Computed values

DFT-r2SCAN run on gallium mononitride, Ga-site Cu, q = -1, 1 unpaired spin finished: on-site spring constant k_min of copper in the most compliant direction = 6.8 eV/Å², intermediate principal value of the onsite force-constant tensor Φ_ii of the copper atom = 7.4 eV/Å², on-site force constant of Cu along the stiffest direction = 11.7 eV/Å²
DFT-r2SCAN run on magnesium monoxide, Mg-site Cu, in the q = -1 charge state finished: diagonal element of the isotropic on-site force-constant matrix of Cu = 3.9 eV/Å²
DFT-r2SCAN run on beta-carborundum, interstitial Cu atom, in the q = +1 charge state finished: diagonal element of the isotropic on-site force-constant matrix of Cu = 15.0 eV/Å²
DFT-PBEsol run on carbon (Fd-3m), substitutional Cu atom, defect charge -1, spin magnetic moment 2 μ_B (remark: rough, as its spin state depends on the k-points) finished: on-site spring constant k_min of copper in the most compliant direction = 27.7 eV/Å², intermediate principal value of the onsite force-constant tensor Φ_ii of the copper atom = 29.0 eV/Å², on-site force constant of Cu along the stiffest direction = 40.9 eV/Å²
DFT-r2SCAN run on zinc-blende aluminum monophosphide, Al-site Cu, in the q = -2 charge state finished: diagonal element of the isotropic on-site force-constant matrix of Cu = 5.6 eV/Å²
DFT-PBEsol run on zinc monoxide, interstitial Cu atom, in the q = +1 charge state finished: on-site spring constant k_min of copper in the most compliant direction = 2.2 eV/Å², intermediate principal value of the onsite force-constant tensor Φ_ii of the copper atom = 10.3 eV/Å², on-site force constant of Cu along the stiffest direction = 32.8 eV/Å²
DFT-HSE06 run on zinc-blende GaAs (F-43m), interstitial Cu, charge +1 (remark: rough, as it relaxed to another structure than r2SCAN's; that move may be an artifact of one k-point) finished: diagonal element of the isotropic on-site force-constant matrix of Cu = 2.3 eV/Å²
DFT-HSE06 run on sapphire (aluminum(III) oxide), Al-site Cu, uncharged, 2 unpaired e⁻ finished: on-site spring constant k_min of copper in the most compliant direction = 21.7 eV/Å², intermediate principal value of the onsite force-constant tensor Φ_ii of the copper atom = 24.5 eV/Å², on-site force constant of Cu along the stiffest direction = 24.5 eV/Å²